First-principles data

We ran PET-OMat-S (machine-learned potential) on HfSiC2 (space group P3m1, No. 156) and found that its C44 is 33.17 GPa, its Hill-averaged Poisson ratio is 0.347, its vL (polycrystal) is 5.619 km/s, its polycrystalline transverse sound velocity is 2.717 km/s and its elastic Debye temperature θD is 383.4 K.
When rubidium azide (space group P4/mmm, No. 123) is calculated with LDA, the C44 is -3.06 GPa.
We ran PBEsol on rock-salt CaSe (space group Fm-3m) (at 3 GPa) and found that its C44 is 27.69 GPa, its Hill-averaged Poisson ratio is 0.243, its vL (polycrystal) is 5.284 km/s, its polycrystalline transverse sound velocity is 3.077 km/s and its elastic Debye temperature θD is 352.8 K.
We ran PET-OMAD-S (machine-learned potential) on cadmium tin sulfide (Cd3SnS4) (space group P4/mmm, No. 123) and found that its C44 is 25.00 GPa, its Hill-averaged Poisson ratio is 0.309, its vL (polycrystal) is 4.394 km/s, its polycrystalline transverse sound velocity is 2.309 km/s and its elastic Debye temperature θD is 280.4 K.